Simulation summary

According to PET-OMat-S (machine-learned potential), Co$_{3}$Pt$_{5}$ (space group No. 123) has a stiffness matrix element C44 of 101.4 GPa, a polycrystalline Poisson's ratio ν (Hill average) of 0.292, a longitudinal wave speed c$_{L}$ in a polycrystal of 4.242 km s⁻¹, an aggregate shear-wave velocity V$_{S}$ of 2.297 km s⁻¹ and a Debye temperature from elastic constants of 316.7 K.
At the HSE06 level, SrCaFeH$_{6}$ (space group No. 216) shows a formation enthalpy of -0.5 eV atom⁻¹.
According to LDA, MoSiC$_{2}$ (space group No. 115) (at 2.5 GPa) (remark: without LO-TO splitting) has a highest-frequency Γ mode without LO–TO splitting of 738 cm^-1.
At the HSE06+D3 level, C$_{6}$H$_{18}$Cl$_{4}$P$_{2}$Si (space group No. 14) shows a lattice parameter a of 6.547 Å, a length of lattice vector b of 8.179 Å, a cell length c of 13.12 Å, a D$_{calc}$ of 1.557 g/cm³, a mean nearest-neighbour distance of 1.317 Å and a lattice angle β of the conventional cell of 102.0 degrees.